amorphous phase of InGaZnO4 (270 K/ps quench), Zn atom (with a share of the trapped electrons; neighbours O at 1.96, 2.03 and 2.26 Å; nearest metal Zn at 2.76 Å; 1.49 Å from the defect) at an O vacancy (charge 0; the missing O was bonded to 2 In and 2 Zn; nearest metals Zn at 1.5 Å, Zn at 1.9 Å, In at 1.9 Å, In at 2.4 Å and Ga at 3.5 Å) by r²SCAN ΔSCF (remark: not checked against measurements; a learned potential made the glass) -> Zn 2p core-level binding energy shift relative to the Zn average in the defect-free film 0.22 eV